Calculated properties

Within B3LYP-D4/C-PCM, the aqueous cleavage of the Si-Si bond of SiH(OSiH3)2-SiH3 (a cluster model of silicon's native oxide) by HF (explicit solvation by 3 further H2O, 1 mol dm⁻³ etchant, by an associative mechanism) (remark: this method missed its lab check) is found to have a Gibbs energy rise at 25 °C (between the two points that set ωB97M-V's barrier) of 112.0 kJ/mol.
Within B3LYP-D4/C-PCM, the aqueous cleavage of the Si-N bond of Si(NH2)2F-NHSiH3 (a cluster model of silicon nitride) by water (1 further explicit water, in pure water, associative path) (remark: this method missed its lab check; ωB97M-V's Si-N barriers are far below those from measured etch rates) is found to have a Gibbs energy rise at 25 °C (between the two points that set ωB97M-V's barrier) of 75.5 kJ/mol.